First-principles data

Formula  Symmetry  System  Functional  Formation energy [eV per atom]  experiment
triclinic Sr8Pt8Te9O47  No. 1  spin-unpolarized  r2SCANh  -1.5  -
orthorhombic intermetallic HfIrGa  No. 62  -  r²SCAN  -0.9  -
monoclinic BaCrTeO6  No. 5  -  r²SCAN  -2.1  -
monoclinic HfMoSb4 (hafnium molybdenum antimonide)  No. 8  -  r2SCAN+rVV10  -0.3  -
tetragonal intermetallic TaIr5Al4  No. 123  -  r2SCAN+rVV10  -1.0  -
triclinic Ag12BiAl11Se12S12  No. 1  -  r2SCANh  -0.8  -
tetragonal intermetallic Zr2Pd3Cu  No. 99  -  r²SCAN  -0.7  -
rhombohedral intermetallic Zr3VFe8  No. 160  -  r²SCAN  -0.1  -
CrVW2O8  C2/m  -  r2SCAN+U  -2.3  -
orthorhombic intermetallic K2Au3  No. 71  -  r²SCAN  -0.4  -
trigonal Nb5S8 (niobium sulfide)  No. 149  -  r²SCAN  -1.3  -
tetragonal intermetallic FeCo2Al4  No. 139  -  r²SCAN  -0.3  -
tetragonal Ag2BeGeTe4  No. 82  -  r2SCAN+rVV10  -0.2  -
tetragonal ErBi2O4Cl  No. 123  -  HSE06  -2.1  -
monoclinic Zn3TeS2  No. 9  -  r²SCAN  -0.8  -
triclinic CoGa7Si8O28  No. 1  -  r²SCAN  -2.5  -
monoclinic FeVTe2 (iron vanadium telluride)  No. 14  spin-unpolarized  r2SCAN+rVV10  -0.1  -
trigonal scandium tellurate  No. 150  -  HSE06  -2.6  -
tetragonal NaMg4P3 (sodium magnesium phosphide)  No. 123  -  r2SCAN+rVV10  -0.7  -
monoclinic Cd5BeSe6 (cadmium beryllium selenide)  No. 5  spin-unpolarized  HSEsol  -0.7  -
tetragonal nickel niobate  No. 136  -  r2SCAN+U+rVV10  -2.6  -
hexagonal dinickel phosphide  No. 189  -  r2SCAN+rVV10  -0.5  formation enthalpy = -44 kcal/mol (298 K)
TaNbS4  Pm  -  optB86b-vdW  -1.1  -
RbCu2TaTe4  Ama2  -  r²SCAN  -0.6  -
orthorhombic V3GaC (vanadium gallium carbide)  No. 63  -  r2SCAN+rVV10  -0.5  -
rhombohedral CaMgS2 (calcium magnesium sulfide)  No. 166  -  r2SCAN+rVV10  -2.1  -
tetragonal intermetallic BaIn6  No. 139  -  r²SCAN  -0.3  -
Bi2MgTiO6  R3  -  HSE06  -2.1  -
Sb4Se3  R-3m  -  r2SCAN+D4  -0.2  -
Ti8NiZn3  P4/mmm  -  r²SCAN  -0.2  -
Sn5O6  P21/c  -  r2SCAN+rVV10  -1.6  -
monoclinic Bi7Ge8NbTe20  No. 8  -  r2SCAN+rVV10  -0.1  -